Computed values

When AuNi2In (I-4m2) is calculated with r2SCAN meta-GGA, the in-plane ρ_0 × λ (⊥ c) is 13.14 10⁻¹⁶ Ω m² and the bulk resistivity × MFP, c direction is 6.947 10⁻¹⁶ Ω m².
We ran r2SCAN meta-GGA on ZnGa3 (P-6m2) (with the lattice vectors of ZnAl3) and found that its in-plane ρ_0 × λ (⊥ c) is 5.022 10⁻¹⁶ Ω m² and its bulk resistivity × MFP, c direction is 6.369 10⁻¹⁶ Ω m².
When Hf4GeSi (I422) is calculated with DFT (PBEsol), the in-plane ρ_0 × λ (⊥ c) is 27.87 10⁻¹⁶ Ω m², the bulk resistivity × MFP, c direction is 10.76 10⁻¹⁶ Ω m², the VRH Poisson's ratio is 0.221, the longitudinal sound speed in the polycrystalline material is 4.779 km/s, the isotropic aggregate V_S is 2.861 km/s and the Debye temperature from elastic constants is 356.5 K.
We ran r2SCAN meta-GGA on ZrNbMo (P3m1) and found that its in-plane ρ_0 × λ (⊥ c) is 8.854 10⁻¹⁶ Ω m² and its bulk resistivity × MFP, c direction is 6.598 10⁻¹⁶ Ω m².
We ran r2SCAN meta-GGA on PtRu (R-3m) (with the lattice vectors of PtCu) and found that its in-plane ρ_0 × λ (⊥ c) is 4.085 10⁻¹⁶ Ω m² and its bulk resistivity × MFP, c direction is 3.716 10⁻¹⁶ Ω m².
When RhGa2In (I-4m2) is calculated with r2SCAN meta-GGA, the in-plane ρ_0 × λ (⊥ c) is 9.312 10⁻¹⁶ Ω m² and the bulk resistivity × MFP, c direction is 13.17 10⁻¹⁶ Ω m².
We ran GAM on NbPt2 (I4/mmm) and found that its in-plane ρ_0 × λ (⊥ c) is 13.42 10⁻¹⁶ Ω m² and its bulk resistivity × MFP, c direction is 12.42 10⁻¹⁶ Ω m².
When CaRuSn (P4/nmm) is calculated with DFT (PBEsol), the in-plane ρ_0 × λ (⊥ c) is 29.91 10⁻¹⁶ Ω m², the bulk resistivity × MFP, c direction is 104.4 10⁻¹⁶ Ω m², the VRH Poisson's ratio is 0.283, the longitudinal sound speed in the polycrystalline material is 4.005 km/s, the isotropic aggregate V_S is 2.204 km/s and the Debye temperature from elastic constants is 256.7 K.
When TaPt2 (I4/mmm) is calculated with GAM, the in-plane ρ_0 × λ (⊥ c) is 13.88 10⁻¹⁶ Ω m² and the bulk resistivity × MFP, c direction is 17.12 10⁻¹⁶ Ω m².
When TaNi (P4/mmm) is calculated with r²SCAN+rVV10, the in-plane ρ_0 × λ (⊥ c) is 5.390 10⁻¹⁶ Ω m² and the bulk resistivity × MFP, c direction is 6.405 10⁻¹⁶ Ω m².
We ran r2SCAN meta-GGA on Sc2AsO (R-3m) and found that its in-plane ρ_0 × λ (⊥ c) is 15.67 10⁻¹⁶ Ω m² and its bulk resistivity × MFP, c direction is 12.45 10⁻¹⁶ Ω m².
When RuCu2 (P-3m1) is calculated with r2SCAN meta-GGA, the in-plane ρ_0 × λ (⊥ c) is 5.487 10⁻¹⁶ Ω m² and the bulk resistivity × MFP, c direction is 9.197 10⁻¹⁶ Ω m².
When scandium monosulphide (P-6m2) (with the lattice vectors of ScSe) is calculated with DFT (PBEsol), the in-plane ρ_0 × λ (⊥ c) is 9.064 10⁻¹⁶ Ω m² and the bulk resistivity × MFP, c direction is 13.61 10⁻¹⁶ Ω m².
When AuAg3 (P-6m2) is calculated with r2SCAN meta-GGA, the in-plane ρ_0 × λ (⊥ c) is 8.078 10⁻¹⁶ Ω m² and the bulk resistivity × MFP, c direction is 11.22 10⁻¹⁶ Ω m².
When Ta2W2Nb (I4mm) is calculated with DFT (PBEsol), the in-plane ρ_0 × λ (⊥ c) is 5.601 10⁻¹⁶ Ω m², the bulk resistivity × MFP, c direction is 8.876 10⁻¹⁶ Ω m², the VRH Poisson's ratio is 0.374, the longitudinal sound speed in the polycrystalline material is 4.496 km/s, the isotropic aggregate V_S is 2.017 km/s and the Debye temperature from elastic constants is 265.0 K.
We ran DFT (PBEsol) on TiRuCoP2 (I-4m2) and found that its in-plane ρ_0 × λ (⊥ c) is 15.56 10⁻¹⁶ Ω m², its bulk resistivity × MFP, c direction is 8.352 10⁻¹⁶ Ω m², its VRH Poisson's ratio is 0.358, its longitudinal sound speed in the polycrystalline material is 6.714 km/s, its isotropic aggregate V_S is 3.156 km/s and its Debye temperature from elastic constants is 451.7 K.
When W2Al (P-3m1) is calculated with r2SCAN meta-GGA, the in-plane ρ_0 × λ (⊥ c) is 8.795 10⁻¹⁶ Ω m² and the bulk resistivity × MFP, c direction is 11.74 10⁻¹⁶ Ω m².
We ran r2SCAN meta-GGA on LaYCdZn (P4mm) and found that its in-plane ρ_0 × λ (⊥ c) is 16.94 10⁻¹⁶ Ω m² and its bulk resistivity × MFP, c direction is 20.41 10⁻¹⁶ Ω m².
We ran r2SCAN meta-GGA on Hf2VAu (P4/mmm) (with the lattice vectors of Ti2VAu) and found that its in-plane ρ_0 × λ (⊥ c) is 7.216 10⁻¹⁶ Ω m² and its bulk resistivity × MFP, c direction is 9.535 10⁻¹⁶ Ω m².
When NiAs-type titanium monoarsenide (at 8 GPa) is calculated with DFT (PBEsol), the in-plane ρ_0 × λ (⊥ c) is 16.14 10⁻¹⁶ Ω m² and the bulk resistivity × MFP, c direction is 8.576 10⁻¹⁶ Ω m².
We ran DFT (PBEsol) on Ca5Ga (P4/mmm) and found that its in-plane ρ_0 × λ (⊥ c) is 25.11 10⁻¹⁶ Ω m², its bulk resistivity × MFP, c direction is 23.01 10⁻¹⁶ Ω m², its VRH Poisson's ratio is 0.231, its longitudinal sound speed in the polycrystalline material is 4.413 km/s, its isotropic aggregate V_S is 2.609 km/s and its Debye temperature from elastic constants is 264.1 K.
We ran r2SCAN meta-GGA on LaYAgAl (P4mm) (with the lattice vectors of LaYAgZn) and found that its in-plane ρ_0 × λ (⊥ c) is 15.52 10⁻¹⁶ Ω m² and its bulk resistivity × MFP, c direction is 23.88 10⁻¹⁶ Ω m².
When kotulskite (palladium monotelluride) (P63/mmc) is calculated with r2SCAN meta-GGA, the in-plane ρ_0 × λ (⊥ c) is 13.24 10⁻¹⁶ Ω m² and the bulk resistivity × MFP, c direction is 7.428 10⁻¹⁶ Ω m².
We ran DFT (PBEsol) on cubic ReO3 (Pm-3m) (+1.5% uniaxial strain along [111], other dimensions held) and found that its in-plane ρ_0 × λ (⊥ c) is 13.26 10⁻¹⁶ Ω m², its bulk resistivity × MFP, c direction is 12.90 10⁻¹⁶ Ω m², its energy relative to the unstrained structure is 3.248 meV atom⁻¹ and its σ (uniaxial, tension positive) is 5.183 GPa.